{"formula": "PtSSe", "sg": "C2/m", "xc": "LDA", "volume [Å³ per atom]": 20.3}